DFT results

At the LAK level, TiSi3O8 (No. 156) (remark: doubtful: it includes the strain energy of another functional's geometry) shows an energy of mixing from SiO2 and TiO2 in the P63/mmc structure of 31.28 meV/atom.
According to SevenNet-l3i5+D3(BJ) (machine-learned potential), TiSiO4 (No. 186) (remark: doubtful: the cell and its end members may not have kept one structure) has an energy of mixing from SiO2 and TiO2 in the P63/mmc structure of 0.762 meV/atom.
At the GGA-PBEsol level, Ti3SiO8 (No. 156) (remark: doubtful: the cell and its end members may not have kept one structure) shows an energy of mixing from SiO2 and TiO2 in the P63/mmc structure of 9.011 meV/atom.